Computed values

stannite HgCu2GeS4 (space group I-42m), vacancy on the Ge sublattice, in the growth that favours it most | r2SCAN with HSE06 band edges (remark: further charges may be stable) | energy of defect formation with the Fermi level at the gap centre: 3.00 eV
orthorhombic YSeBr (space group Pmmn) | r2SCAN+rVV10 | geometric thickness of one layer (without vdW radii): 6.17 angstrom | bulk interlayer spacing: 7.94 angstrom | closest atomic contact between neighboring layers: 3.92 angstrom
β-Ga2O3, Zn-Li pair (Zn_Ga–Li_Ga) | hybrid DFT (HSE06) | defect magnetic moment μ in the q = 0 state: 1 μB | defect magnetic moment μ in the q = -1 state: 0 μB | defect magnetic moment μ in the q = -2 state: 1 μB | defect magnetic moment μ in the q = -3 state: 0 μB
YInO3 (space group P63cm), Sn on In's site, in the growth that favours it most | r2SCAN with HSE06 band edges (remark: further charges may be stable) | formation energy in the +1 charge state with the Fermi level at the valence band maximum: -2.57 eV
diamond cubic Si, Pt-Ga pair (Pt_Si–Ga_Si) | hybrid DFT (HSE06) (remark: another spin is within 0.1 eV) | defect magnetic moment μ in the q = -1 state: 0 μB
takedaite (Ca3B2O6), H interstitial | hybrid DFT (HSE06) | trap level Et − Ev (-/+): 3.71 eV | trap depth Ec − Et (-/+): 3.04 eV
AgInSe1.8Te0.2 (space group I-42d), configurationally random alloy | r2SCAN+rVV10 | mean first-shell distance R for Ag–Te pairs: 2.76 angstrom | mean first-shell distance R for Ag–Se pairs: 2.64 angstrom | mean first-shell distance R for In–Te pairs: 2.77 angstrom | mean first-shell distance R for In–Se pairs: 2.60 angstrom
1T-TiSe2, single niobium impurity atom | r2SCAN+rVV10 (remark: it replaces Ti; with a chemical potential of -3.91 eV for the replaced atom) | ΔH_sol (elemental solute reference): -2.82 eV
orthorhombic Sr3SiO (space group Pnma), substitutional Li on the Sr site, site 8d at 0.22 0.03 0.72, in the growth that favours it most | r2SCAN+rVV10 with HSE06 band edges | energy of defect formation with the Fermi level at the gap centre: 0.67 eV
rhombohedral MgCa3I8 (space group R-3m) | r2SCAN+rVV10 | electron affinity of the monolayer: 3.01 eV | geometric thickness of one layer (without vdW radii): 3.61 angstrom | lattice strain on going from bulk to free-standing monolayer: 0.0 % | bulk interlayer spacing: 6.99 angstrom | closest atomic contact between neighboring layers: 4.23 angstrom
triclinic Sn3In4O12 (10-4) surface (space group P1), terminated by 3 O over O, from the bulk band edges | hybrid DFT (HSE06) | electron affinity χ: 5.27 eV
trigonal MoSeS (space group P-3m1), vacancy on the Mo sublattice | r2SCAN+rVV10 with HSE06 band edges (remark: further charges may be stable) | PL FWHM (300 K, hole capture, initial charge -2): 0.17 eV
tetragonal ZnYAsO (101) surface (space group P4/nmm), terminated by As over ZnO | DFT (r2SCAN) | filled surface-state position with respect to the VB maximum: 0.29 eV | mean tensile surface stress (τ11 + τ22)/2: 1.1 N/m
cubic GeSe2O6 (space group Pa-3), vacancy on the O sublattice | DD-RSH-CAM | trap level Et − Ev (+/2+): 2.06 eV | trap depth Ec − Et (+/2+): 4.89 eV | trap level Et − Ev (0/+): 3.75 eV | trap depth Ec − Et (0/+): 3.20 eV | trap level Et − Ev (-/0): 5.95 eV | trap depth Ec − Et (-/0): 1.00 eV
orthorhombic ZnRhMg2 (001) surface (space group Cmcm), terminated by a half layer of Zn over Mg2Rh | DFT (r2SCAN) | mean tensile surface stress (τ11 + τ22)/2: 0.8 N/m
RhZn0.5Al0.5 (space group Pm-3m), configurationally random alloy | DFT (r2SCAN) | formation energy from the elements: -0.86 eV atom⁻¹